Computed values

orthorhombic Fe1 Ni4 (Immm, no. 71) | PBEsol | cell volume per atom 10.6 Å3/atom
TaNb3Ni2 (Amm2), -1.6% biaxial strain in the (100) plane | BEEF-vdW | cell volume per atom 15.6 Å3/atom
rhombohedral Ca3 O8 Ta2 (R-3m, no. 166) | PBEsol | cell volume per atom 14.3 Å3/atom
tetragonal Co4 Ni1 Sc5 (P4/mmm, no. 123) | HSE06 | cell volume per atom 16.4 Å3/atom
tetragonal Al1 Mg3 N3 (P4/mmm, no. 123) | PBEsol | cell volume per atom 11.8 Å3/atom
KLiO (Cmce) | Hartree-Fock | cell volume per atom 15.0 Å3/atom
rhombohedral ordered Mg0.4Cd0.6S0.6Se0.4 (R3m, no. 160), -1.5% biaxial strain parallel to (0001) | PET-MAD-S 1.6+D3(BJ) (machine-learned potential) | cell volume per atom 24.8 Å3/atom
Hf2WN3 (I4/mmm) | LDA | cell volume per atom 10.7 Å3/atom